r²SCAN predicts that K2SrSnI6 (space group P2_1/c, No. 14) has a net magnetic moment μ of 0.00 μB per atom.

GGA-PBE predicts that FeZrCl6 (space group P-31c, No. 163) has a ρ of 2.49 g/cc, an E_hull (compound itself excluded from the hull) of 10 meV atom⁻¹ and a crystal binding energy relative to isolated atoms of 3.90 eV/atom.

r2SCAN+rVV10 predicts that Li2(HF)2(HF2)2·H2O (space group C2, No. 5) (orbitals: F H Li O) has an O p-orbital character of the CBM in the freestanding monolayer of 0.0 %.

GGA-PBE predicts that TiCoGa (space group P-62m, No. 189) has a bulk modulus of 156 GPa.

r²SCAN gives SmMg3CuCd (space group Cmmm) (remark: 4f levels left out) a computed energy gap of 0.00 eV.

r²SCAN predicts that LiHgInPb (space group P2/m, No. 10) has a ρ of 8.97 g/cc, an E_hull (compound itself excluded from the hull) of 77 meV atom⁻¹, a crystal binding energy relative to isolated atoms of 1.94 eV/atom and a DOS at the Fermi level of 0.35 per eV per atom.

r²SCAN gives Th2NbN3 (space group Immm, No. 71) a net magnetic moment μ of 0.00 μB per atom.

GGA-PBE gives Ni2Zr3Ta2O13 (space group Cm, No. 8) a ρ of 5.96 g/cc, an E_hull (compound itself excluded from the hull) of 98 meV atom⁻¹, a crystal binding energy relative to isolated atoms of 6.85 eV/atom and a DOS at the Fermi level of 0.09 per eV per atom.